DFT results

| formula | symmetry | system | functional | holes' deformation potential [eV] |
|---|---|---|---|---|
| GaLiMg2Se4 | No. 31 | temperature: 900, bands: hse06, carriers: holes, doping: 19 | strained cells' levels (r2SCAN, without spin-orbit coupling) | 1.9 |
| Cu2MgIn2S5 | Cm | - | strained cells' levels (r2SCAN, without spin-orbit coupling) | 1.6 |
| Ga4Se3 | No. 58 | temperature: 300, bands: hse06, carriers: holes, doping: 19 | strained cells' levels (r2SCAN, without spin-orbit coupling) | 3.0 |
| chalcopyrite AlCuTe2 | - | temperature: 600, bands: hse06, carriers: holes, doping: 19 | strained cells' levels (r2SCAN, without spin-orbit coupling) | 1.3 |
| GaInO4Zn | No. 160 | - | strained cells' levels (r2SCAN, without spin-orbit coupling) | 1.9 |
| Ag2MgSiTe4 | No. 82 | temperature: 900, bands: hse06, carriers: holes, doping: 19 | strained cells' levels (r2SCAN, without spin-orbit coupling) | 1.5 |
| Ca3CdO4 | No. 59 | - | strained cells' levels (r2SCAN, without spin-orbit coupling) | 1.0 |
| AsBi3Se3 | No. 11 | - | strained cells' levels (r2SCAN, without spin-orbit coupling) | 2.4 |
| MgSiTe4Tl2 | No. 121 | - | strained cells' levels (r2SCAN, without spin-orbit coupling) | 2.6 |
| Ba3CCl4O3 | No. 62 | - | strained cells' levels (r2SCAN, without spin-orbit coupling) | 0.7 |
| cubic perovskite BaO3Zr | - | - | strained cells' levels (r2SCAN, without spin-orbit coupling) | 3.1 |
| Cu2GaInS3Te | No. 1 | temperature: 600, bands: hse06, carriers: holes, doping: 19 | strained cells' levels (r2SCAN, without spin-orbit coupling) | 1.8 |
| Cu2InBSe4 | I-4 | - | strained cells' levels (r2SCAN, without spin-orbit coupling) | 1.6 |
| CuPt-ordered InGaP2 | R3m | - | strained cells' levels (r2SCAN, without spin-orbit coupling) | 2.9 |
| skutterudite Sn3Ir2S3 | R-3 | - | strained cells' levels (r2SCAN, without spin-orbit coupling) | 3.2 |
| Bi2OS2 | No. 129 | - | strained cells' levels (r2SCAN, without spin-orbit coupling) | 3.2 |